Calculated properties

* SnPb$_2$S$_2$Te (10-10) (P-3m1), d$_{slab}$ = 7.4 Å: PET-OMat-S (machine-learned potential) surface energy 0.21 J/m2
* Pd$_9$VNb$_2$ (P4/mmm), neutral palladium vacancy (site 1 of 4), periodic cell with 24 atoms: GGA-PBEsol density of states within about 0.4 eV of the Fermi level 1.005 states/eV per atom, spin polarisation near the Fermi level 45.95 %, net spin moment of the cell 6.325 μB, largest spin moment on one atom 2.148 μB
* ScAlGe (P4/nmm): r2SCAN meta-GGA volume 17.9 Å³/atom
* Cu$_4$Y (I4/mmm), lutetium-on-yttrium substitution, 25% Lu doping: DFT-LDA density of states within about 0.4 eV of the Fermi level 0.443 states/eV per atom
* Ti$_{11}$Sb$_5$ (C2): r2SCAN meta-GGA density of states within about 0.4 eV of the Fermi level 0.944 states/eV per atom
* Ta2WRu (Fm-3m), neutral Ru-on-W antisite, 32-atom cell, from the pure elements: rSCAN (remark: doubtful: it includes the strain energy of another functional's geometry) formation energy -0.38 eV
* Pd$_3$Ti$_2$ZrGeSi$_2$ (Cm): GLLB-SC (remark: doubtful) mean electron effective mass 0.76 m_e
* ordered Mg$_{0.5}$Zn$_{0.5}$Se (010) (Pmc2$_1$), d$_{slab}$ = 21.3 Å: GGA-PBEsol electron affinity 3.99 eV
* AuIrTi, (100)-oriented slab, ~13 Å thick, indexed on the ordered crystal's axes: DFT-LDA work function 4.77 eV
* Hf2Zr3S7Se3, Sn substituting for Hf (next to 2 S and 4 Se) in a sheet, 1 in 4: optB86b-vdW (remark: doubtful: it includes the strain energy of another functional's geometry) substitution energy 3.72 eV
* PbSn$_3$Os$_4$V$_4$Li$_4$ (P-43m): SOGGA bulk modulus 178 GPa
* Ti$_2$Hf$_2$N$_3$ (C2/m): GGA-PBEsol lowest optical phonon at the zone centre (negative if imaginary) 125.7 cm⁻¹